Simulation summary

gas-phase reaction Ru(chd)(CO)2 + cyclo[NHSiH2NHSiH2] → RuH(cyclo[NSiH2NHSiH2])(chd)(CO)2, second reactant: a molecular model of a silazane ring of two Si; surface modeled: silicon nitride; chd: 1,3-cyclohexadiene | ωB97X-D3(BJ) (remark: the path may end in a higher isomer of the product) | q$_{Hirshfeld}$(Ru) in the product 0.37 e
the gas-phase oxidative addition Ru(CH2CHCHCH2)(CO)2 + SiH4 → RuH(CH2CHCHCH2)(SiH3)(CO)2 | ωB97X-D3(BJ) (remark: the bond is only partly broken in the product) | q$_{Hirshfeld}$(Ru) in the product 0.26 e